{"compound": "HfSe6SnTa", "space_group": "P3m1", "method": "rev-vdW-DF2", "average volume per atom [A^3/atom]": 24.3}
{"compound": "MnNb2Pd9", "space_group": "P4/mmm", "method": "PBEsol", "net spin moment [μB/atom]": 0.42}